Simulation summary

## Sr3LaAs2Te (C2), (100) surface
PET-MAD results
ΔE_ads of undissociated NH3 (relaxed and computed with an ML potential): -0.99 eV

## Sr2HgO3 (R-3m)
r2SCAN+rVV10 results
atomic volume: 18.7 Å^3/atom

## HfZrO4 (#19), (210) slab
r2SCAN results
surface energy per unit area: 1.51 J/m^2

## Ba3Si2Te2 (#13)
HSE06 results
theoretical lowest direct bandgap: 1.56 eV
theoretical Eg (with SOC): 1.52 eV